According to DFT-HSE06, Fe7Al (I4/mmm) (+1.2% biaxial strain in the (001) plane) has a calculated band gap of 0.00 eV. At the PET-MAD-S 1.6 (machine-learned potential) level, CaAgSn2 (P4/nmm) shows a shear modulus (Hill average) of 11.26 GPa, a Young's modulus (Hill average) of 31.11 GPa, an elastic constant C11 of 65.82 GPa, an elastic constant C12 of 42.82 GPa, an elastic constant C13 of 31.07 GPa and an elastic constant C33 of 56.21 GPa. According to r2SCAN+rVV10, ordered MoTe1.25S0.75 (No. 8) (shear strain of +4.5% between the [001] and [010] directions) has a mean distance to the nearest neighbour of 2.525 Å, a shortest distance from Te to its first shell of neighbours of 2.682 Å and a longest distance from Te to its first shell of neighbours of 2.754 Å. According to GLLB-SC, ordered Ge1.5Si1.5N4 (No. 146) (ε_[0001] = +3%, uniaxial) has a mean electron effective mass of 0.33 electron masses. According to rMS-RPBEl, Co1 Pt7 (No. 139) (remark: not the ground state) has a net magnetic moment of 0.00 μB per atom. At the DFT-r2SCAN level, ordered Cu2In0.5Al0.5 (No. 12) shows a lowest optical phonon at the zone centre (negative if imaginary) of 74.88 cm⁻¹. At the DFT-PBEsol level, Ag1 Co1 Cu1 Ru1 (No. 25) shows a Poisson's ratio (Hill average) of 0.361, a longitudinal speed of sound in a polycrystal of 5.128 km/s, a transverse speed of sound in a polycrystal of 2.394 km/s and an elastic Debye temperature of 340.1 K. At the r2SCAN50 level, Pb3 S1 Se1 Sn1 Te2 (No. 5) (remark: doubtful: it includes the strain energy of another functional's geometry) shows an energy relative to the Pmm2 order with 46% unlike pairs of -18.88 meV/atom. At the PBEsol+DMFT level, B2 Co1 Fe2 (No. 71) shows a largest lasting moment of a d shell in the paramagnet of 0.916 μB, a largest instantaneous moment of a d shell of 1.941 μB and a mass enhancement of the quasiparticles of 2.079. At the DFT-r2SCAN level, Nb1 O7 Pb2 Ta1 (No. 38) shows a hole mass (harmonic mean over directions) of 2.969 m_e. At the DFT-PBEsol level, As2 Ba3 Sb1 (No. 189) (-1.2% (10-10) biaxial strain) shows a volume of 36.9 Å³ per atom. At the DFT-PBEsol level, Al3 Lu2 P3 S3 (No. 25) shows a mean electron effective mass of 0.41 electron masses. At the DFT-PBEsol level, Co4 Ge2 Ni1 (No. 166) (-1.5% (0001) biaxial strain) shows a density of states within about 0.2 eV of the Fermi level of 1.017 states/eV per atom, a spin polarisation near the Fermi level of -27.85 %, a largest spin moment on one atom of 0.570 μB, an energy relative to the unstrained cell of 7.472 meV/atom and a mean in-plane stress, positive in tension of -6.942 GPa. At the r2SCAN+rVV10 level, VNi4S4 (I-42m) shows a formation energy of -0.63 eV per atom. At the DFT-PBEsol level, calcium-ferrite-type CaV2O4 (remark: doubtful: the average over energy may be far from the value at the Fermi level itself, and can even change the other way) shows a density of states within about 0.4 eV of the Fermi level of 0.557 states/eV per atom. At the DFT-PBEsol level, Mg4 O9 Ta2 (No. 143) shows a formation energy of -2.64 eV per atom. At the PET-OMat-S (machine-learned potential) level, As1 Ba1 K1 (No. 189) shows a volume of 35.9 Å³ per atom. According to SevenNet-l3i5 (machine-learned potential), Ca1 La3 Pt2 Si2 (No. 1) has a volume of 25.3 Å³ per atom. At the DFT-r2SCAN level, F5 Hf1 K2 Na1 O1 (No. 107) shows a volume of 15.4 Å³ per atom. At the DFT-r2SCAN level, ordered SrS0.25Se0.75 (No. 65) shows a hole mass (harmonic mean over directions) of 0.489 m_e, a shear modulus (Hill average) of 31.12 GPa, a Young's modulus (Hill average) of 76.34 GPa, a Poisson's ratio (Hill average) of 0.227 and a longitudinal speed of sound in a polycrystal of 4.540 km/s. At the HSE12s level, As3 Ga1 In7 Sb5 (No. 156) (at 8 GPa) shows a calculated band gap of 0.00 eV. At the DFT-PBEsol level, Pt2Ga2Sn (P-3m1) shows a density of 11.97 g/cm³, a mean distance to the nearest neighbour of 2.526 Å, a lattice constant a of 4.424 Å, a lattice constant c of 5.306 Å and a mean distance from the Pt site to its 11 nearest neighbours of 2.844 Å. At the LDA (VWN) level, Bi2 Cd1 Sn1 (No. 225) shows a density of states within about 0.2 eV of the Fermi level of 0.591 states/eV per atom and a mean Fermi velocity of 8.413 10⁵ m/s. According to DFT (LDA), C1 Co1 Ge1 Sc1 (No. 26) (remark: doubtful: it includes the strain energy of another functional's geometry) has a formation energy of -0.09 eV per atom.